Calculated properties

## Hg3MgS4 (P-4m2, #115)
PBE0 results
computed energy band gap: 1.83 eV

## RhTi3 (Pm-3m, #221)
GGA-PBEsol results
computed energy band gap: 0.00 eV

## Ag2S4SnZn (I-42m, #121)
LDA results
computed energy band gap: 0.18 eV

## MoPdNi2Ge2 (P4mm), -1.5% uniaxial strain along [001], other dimensions held
HSE results
computed energy band gap: 0.00 eV

## HfPd5 (Cmmm), on the lattice of VPd5
GGA-PBEsol results
computed energy band gap: 0.00 eV

## AuBaNaSeTe (P2, #3)
GGA-PBEsol results
computed energy band gap: 1.79 eV

## Ba2MgCd3Sb4 (C222)
r²SCAN results
remark: doubtful: the gap is so narrow that the bands may be crossed or inverted
computed energy band gap: 0.04 eV

## BaAg3In (I4mm)
GGA-PBEsol results
computed energy band gap: 0.00 eV

## MnS6SnTa (P3m1, #156)
LDA (VWN) results
computed energy band gap: 0.00 eV

## Hf2In2O7 (C2/m, #12), using the Sc2Hf2O7 cell parameters
BLYP results
computed energy band gap: 2.60 eV

## HfMn4Zr (F-43m, #216), uniaxial strain ∥ [110]: -1%
HSE results
computed energy band gap: 0.00 eV

## Na2AcBiSe4 (P2/m)
HSE results
computed energy band gap: 2.04 eV

## Ga2GeTe (I-42d, #122), +2% biaxial strain parallel to (001)
CAM-B3LYP results
computed energy band gap: 2.86 eV

## B19 WIr (Pmma), +1.6% biaxial strain in the (001) plane
HSE results
computed energy band gap: 0.00 eV

## As2Ba3 (P-3m1, #164)
HSE results
computed energy band gap: 0.86 eV

## CsK3AuCl3 (Pm-3m), -1.5% biaxial strain in the (111) plane
HISS+SOC results
computed energy band gap: 4.37 eV

## Sr2CuAgF8 (Fmmm)
HSEsol results
computed energy band gap: 2.75 eV

## CdP2Sn chalcopyrite
PBEsol+D3(BJ) results
computed energy band gap: 0.32 eV
expt.: band gap = 1.23 eV (77 K, direct, A transition, photoluminescence)

## AsB4NP2 (Cm, #8)
GW (G₀W₀@r²SCAN) results
computed energy band gap: 1.28 eV

## AuCNO (R-3, #148), at a pressure of 4 GPa
vdW-DF results
computed energy band gap: 1.95 eV

## Ge2MoSi4Ti2 (C222, #21)
revTPSS results
computed energy band gap: 0.00 eV

## C4CdHgN4SSe3 (P1, #1)
HSE results
computed energy band gap: 3.34 eV

## BeS (P63/mmc, #194)
HSE06+D3(BJ) results
computed energy band gap: 2.26 eV
expt.: BeS (F-43m): band gap = 5.5 eV

## SbTiZn2 (I-4m2, #119), using the ZrZn2Sb cell parameters
r²SCAN results
computed energy band gap: 0.00 eV